Calculated properties

[DD-r²SCANH] CsCdInBr2Cl4 [C2, no. 5], using the CsZnInBr2Cl4 cell parameters: computed lowest direct band-gap energy E_dir = 6.464 eV
[r²SCAN0] CsAgSnCl6 [P312, no. 149], shear strain of +2.25% between the [11-20] and [1-100] directions: computed lowest direct band-gap energy E_dir = 4.358 eV
[DD-RSH-CAM] ScIn2YN4 [R3m]: computed lowest direct band-gap energy E_dir = 2.485 eV
[HSE06] AuInS2 [R-3m], +2% uniaxial strain along [0001]: computed lowest direct band-gap energy E_dir = 1.843 eV
[PBEsol] Mg2InNbO6 [R3, no. 146]: computed lowest direct band-gap energy E_dir = 3.440 eV
[r²SCAN] Li2SiSSe2 [Imm2, no. 44]: computed lowest direct band-gap energy E_dir = 0.876 eV
[evGW0@PBEsol] Na2HgSe2 [I4/mmm, no. 139], (001)-plane biaxial strain: +1.6%: computed lowest direct band-gap energy E_dir = 3.177 eV
[HISS] La3O4Br [P4/mmm], on the lattice of Ac3O4Br: computed lowest direct band-gap energy E_dir = 4.827 eV